PBE0-D3(BJ)//ωB97X-D3(BJ) run on reaction SiF(OH)(g) + e⁻ → Si(OH)⁻(g) + F(g) (remark: not checked against measurements) finished: thermodynamic energy threshold E_thr at 0 K = 5.80 eV